compound; space group; system; functional; result
W2NbS4Te2; #8; at 1.5 GPa; r2SCAN+D3(BJ); density of states N(E) averaged over approximately E_F ± 0.2 eV 0.364 states/eV per atom
yttrium gold germanide YAu2Ge2; #139; -; HSE06; computed band gap 0.00 eV